DFT results

| Crystal | Space group | Method | Remark | net magnetization [μB/atom] |
|---|---|---|---|---|
| Pr3GeN | Pm-3m | r²SCAN+rVV10 | 4f moments left out | 0.00 |
| Mg3MnTe4 | P-3m1 | r²SCAN | - | 0.00 |
| CoRhS4 | P2_1/c | r²SCAN | - | 0.33 |
| BaCo2Ge2 | I4/mmm | PBEsol | - | 0.00 |
| CsI2F | P4/mmm | r²SCAN+rVV10 | - | 0.00 |
| Ba2Pd2Sn | Fdd2 | r²SCAN | - | 0.00 |
| ScTiAs | I4/mmm | r²SCAN | - | 0.00 |
| NaAgGa2O4 | P-3m1 | r²SCAN | - | 0.00 |